First-principles data

With r2SCAN, we obtain for In5As2Sb3 (space group R3m) (-0.75% biaxial strain in the (11-20) plane) an energy relative to the unstrained cell of 0.986 meV/atom and a mean in-plane stress, positive in tension of -0.687 GPa.

Calculations on ScGaAlN₃ (space group Imm2) (under biaxial strain of -2% in the (001) plane) with PBEsol yield a calculated band gap of 1.41 eV.